DFT results

PET-OMAD-S (machine-learned potential) run on AgCuLa₄Mg₆ (Fmm2) finished: heat of formation = -0.12 eV per atom
PBEsol run on C₄Hf₃Ta (P4/mmm) finished: heat of formation = -0.94 eV per atom
LAK run on BaGa₃Ru (I4mm) finished: heat of formation = -0.33 eV per atom
optB88-vdW run on CHf₂N₃Ta₂ (P4mm) finished: heat of formation = -1.56 eV per atom
PBEsol run on AlPd₅ (P4/mmm) finished: heat of formation = -0.39 eV per atom
LDA run on Al₄As₂InSb₃ (Cm) (remark: doubtful: it includes the strain energy of another functional's geometry) finished: heat of formation = -0.23 eV per atom
r2SCAN run on GeSn3O4 (Amm2) (remark: doubtful: it includes the strain energy of another functional's geometry) finished: heat of formation = -1.35 eV per atom
PET-MAD-S 1.6 (machine-learned potential) run on AgPt₂Sc (I4/mmm) finished: heat of formation = -0.87 eV per atom